Compound & Space group & Case & Method & Average nearest-neighbor distance ⟨d$_{NN}$⟩ [Å] & Slab thickness d between the centres of the outermost atoms [Å] & Minimum nearest-neighbour distance [Å] \\
\hline
monoclinic ordered Hf$_{0.75}$Zr$_{0.25}$N & C2/m, #12 & (010) facet, slab thickness = 6.4 Å & DFT (r2SCAN) & 2.163 & 4.762 & 2.138 \\
trigonal ordered Cd$_{0.5}$Zn$_{0.5}$S & P3m1, #156 & (11$\bar{2}$0) facet, slab thickness = 8.0 Å & DFT (PBE) & 2.361 & 6.628 & 2.272 \\